{"formula": "GeLa6Si2", "sg": "#71", "xc": "DFT (r2SCAN)", "energy of formation [eV/atom]": -0.60}
{"formula": "La6P2Se3Sn", "sg": "#12", "case": "Sn-119 Mossbauer data", "xc": "r²SCAN+rVV10", "isomer shift against CaSnO3 or SnO2 (Sn) [mm/s]": 2.04, "quadrupole splitting (Sn) [mm/s]": 0.11, "field gradient Vzz (Sn) [×10²¹ V/m²]": -1.32, "field gradient's asymmetry (Sn)": 0.42}
{"formula": "CuHf2Zn3", "sg": "#25", "xc": "DFT (r2SCAN)", "field gradient Vzz (Cu) [×10²¹ V/m²]": 5.63, "field gradient's asymmetry (Cu)": 0.04, "quadrupole coupling size (Cu) [MHz]": 30.0, "highest NQR line (Cu) [MHz]": 15.0}
{"formula": "LaCo13", "sg": "Fm-3c", "xc": "DFT (r2SCAN)", "interband ε2 (3 eV)": 20, "interband ε2 (5 eV)": 5.2}
{"formula": "V6AuAl", "sg": "Pm-3", "xc": "DFT (r2SCAN)", "plasma frequency [eV]": 2.10, "rms Fermi velocity [×10⁵ m/s]": 1.39, "resistivity times mean free path [×10⁻¹⁶ Ω m²]": 17.0}
{"formula": "TlBr4", "sg": "C2/m", "xc": "hybrid DFT (HSE06)", "theoretical least direct gap [eV]": 2.41, "theoretical band gap with spin-orbit coupling [eV]": 2.27, "theoretical least direct gap with spin-orbit coupling [eV]": 2.33}
{"formula": "La6S5", "sg": "C2/m", "xc": "r²SCAN+rVV10", "theoretical band gap [eV]": 0.00}
{"formula": "SrCa3Rh", "sg": "Pm", "xc": "DFT (r2SCAN)", "net moment [μB/atom]": 0.05}
{"formula": "K2Co3(P2O7)2·2H2O", "sg": "P21/c", "xc": "r²SCAN+U shifted to the HSE06 gap", "onset of direct absorption at 1 per μm [eV]": 5.00, "theoretical onset above band gap [eV]": 0.22, "onset of direct absorption at 10 per μm [eV]": 7.74, "direct absorption at 589 nm [per μm]": 0.00, "efficiency of an ideal solar cell 0.5 μm thick by direct absorption [%]": 0.0}
{"formula": "F7PSn", "sg": "#1", "xc": "r²SCAN+rVV10", "bulk over shear modulus": 1.68, "longitudinal sound speed [km/s]": 3.32, "transverse sound speed [km/s]": 1.91, "mean sound speed [km/s]": 2.12, "Debye temperature [K]": 274, "minimum lattice thermal conductivity [W/(m K)]": 0.75}
{"formula": "K3PoS2", "sg": "#189", "xc": "r²SCAN+rVV10", "mean Bader charge (K) [e]": 0.80, "mean Bader charge (Po) [e]": -0.77, "mean Bader charge (S) [e]": -0.82}
{"formula": "CaInK2Sb2", "sg": "#72", "xc": "r²SCAN+rVV10", "electrons per atom (filled shells, K 3p)": 6.0, "band centre from the Fermi level (filled shells, K 3p) [eV]": -15.72, "electrons per atom (filled shells, In 5s)": 1.5, "band centre from the Fermi level (filled shells, In 5s) [eV]": -5.07, "electrons per atom (filled shells, In 5p)": 1.8, "electrons per atom (filled shells, Sb 5s)": 1.7}
{"formula": "Nb2Se9", "sg": "#15", "xc": "r²SCAN+rVV10", "energy above hull [meV/atom]": 0.0, "cohesive energy [eV/atom]": 4.03, "density [g/cm³]": 5.22}
{"formula": "Ti3TaGa2C2", "sg": "P3m1", "xc": "DFT (r2SCAN)", "volume [Å³/atom]": 13.7}
{"formula": "BNi2Rh4Sc2", "sg": "#139", "xc": "DFT (r2SCAN)", "field gradient Vzz (Sc) [×10²¹ V/m²]": -0.75, "field gradient's asymmetry (Sc)": 0.00, "quadrupole coupling size (Sc) [MHz]": 4.01, "highest NQR line (Sc) [MHz]": 0.860, "field gradient Vzz (Ni) [×10²¹ V/m²]": 0.58, "field gradient's asymmetry (Ni)": 0.00}
{"formula": "B2HfNi5O10", "sg": "#62", "xc": "r²SCAN+U", "hole mass (along b) [m_e]": 2.2, "hole mass (along a) [m_e]": 4.7, "hole mass (along c) [m_e]": 39}
{"formula": "La2Pd2O7", "sg": "Fd-3m", "xc": "r²SCAN+SOC", "valence spin splitting [meV]": 0.00, "valence spin splitting coefficient α [eV Å]": 0.00, "conduction spin splitting [meV]": 0.00, "conduction spin splitting coefficient α [eV Å]": 0.00}
{"formula": "La2CuZn4Ge3", "sg": "P-4m2", "xc": "DFT (r2SCAN)", "absorption of a small sphere in water (400 to 700 nm) [μm²/μm³]": 12, "absorption of a small sphere in water (700 to 1350 nm) [μm²/μm³]": 4.5}
{"formula": "(C2H6OS)(CHBr3)", "sg": "#9", "xc": "r²SCAN+rVV10", "gap slope with pressure [meV/GPa]": 25.4, "theoretical gap slope with log volume [eV]": -0.23, "theoretical least direct gap slope with log volume [eV]": -0.83, "hydrostatic bulk modulus [GPa]": 9.2}
{"formula": "AlGe", "sg": "#44", "xc": "DFT (r2SCAN)", "wavelength (dip in reflectance) [nm]": 550, "reflectance (dip in reflectance) [%]": 42}
{"formula": "magnesium ditelluride", "sg": "#58", "xc": "r²SCAN+rVV10", "distance to the next valence band [eV]": 0.00}
{"formula": "La2Te4Y", "sg": "#74", "xc": "r²SCAN+rVV10", "plasma frequency [eV]": 3.02, "rms Fermi velocity [×10⁵ m/s]": 6.39, "resistivity times mean free path [×10⁻¹⁶ Ω m²]": 34.9, "lowest plasma frequency [eV]": 2.71, "highest plasma frequency [eV]": 3.18, "resistivity times mean free path along best axis [×10⁻¹⁶ Ω m²]": 32.4}
{"formula": "PtSnYb", "sg": "#189", "xc": "hybrid DFT (HSE06)", "theoretical band gap [eV]": 0.00}
{"formula": "Ag3Ga2Zn7", "sg": "#10", "xc": "DFT (r2SCAN)", "energy of formation [eV/atom]": 0.06}